Simulation summary

Task: estimate the EAM (force field) result for the (001) surface of Pt$_{12}$W (space group Im$\bar{3}$) (thickness t = 7.4 Å).
Answer: E$_{surf}$ 2.39 J/m²